Compound; Symmetry; System; Method; Remark; Result
L12 Pt3In; Pm-3m; -; PET-OMAD-S (machine-learned potential); -; E_f -0.37 eV atom⁻¹
intermetallic Ti8Mo2NiPt; I4/mmm; -; EAM (force field); -; average volume per atom 16.5 Å³/atom
ZrSSe; P2_1/m; (100)-plane biaxial strain: +1.5%; rVV10; without LO-TO splitting; highest-frequency Γ mode without LO–TO splitting 293 1/cm
CsLiPdF6 (cesium lithium palladium fluoride); P312; -; r2SCAN+D3(BJ)-ATM; without LO-TO splitting; highest-frequency Γ mode without LO–TO splitting 609 1/cm
Sr2SnO2SeS; Cm; (100)-plane biaxial strain: +1%; GGA-PBEsol; -; average volume per atom 20.6 Å³/atom
magnesium scandium selenide; R-3m; -; r2SCAN+D3(BJ); -; E_f -1.59 eV atom⁻¹
intermetallic TiIrRhGa; F-43m; -; r²SCAN; -; "ρ 12.04 g/cc; average nearest-neighbor distance 2.644 Å; length of lattice vector a 6.106 Å; average nearest-neighbor distance at the 8-coordinate Rh site 2.644 Å"
CuSn3O4 (copper tin oxide); Amm2; -; r²SCAN; -; computed energy gap 0.00 eV